Computed values

Sc impurity at the bcc Mo Σ7 (321)[-111] symmetric tilt GB, solute coverage of one atom per 0.93 nm²
functional: r2SCAN
remark: not checked against measurements
solute segregation energy at the fracture surface, lowest-energy site of both surfaces, relative to a substitutional site in bulk Mo (negative means attraction to the surface): -1.27 eV